DFT results

Within r2SCAN with independent particles and G0W0's gap, at long wavelengths, cubic Sr₂FeH₆ (No. 225) (gap: G0W0, wavelength: 589, thickness: 500) is found to have a long-wavelength refractive index (IPA) of 1.97 and a long-wavelength birefringence in the independent-particle approximation of 0.000.

Within r2SCAN+rVV10 with independent particles and HSE06's gap, at long wavelengths, orthorhombic Ba₂SbCl (No. 62) (gap: HSE06, wavelength: 589, thickness: 500) is found to have a long-wavelength refractive index (IPA) of 2.58 and a long-wavelength birefringence in the independent-particle approximation of 0.233.

Ni3TeO6 (R-3) (gap: HSE06, wavelength: 589, thickness: 500) was studied in r2SCAN+U with independent particles and HSE06's gap, at long wavelengths, where its long-wavelength refractive index (IPA) equals 2.02 and its long-wavelength birefringence in the independent-particle approximation equals 0.087.

Within r2SCAN+rVV10 with independent particles and HSE06's gap, at long wavelengths, CaAlGeH (P3m1) (gap: HSE06, wavelength: 589, thickness: 500) is found to have a long-wavelength refractive index (IPA) of 3.43 and a long-wavelength birefringence in the independent-particle approximation of 0.262.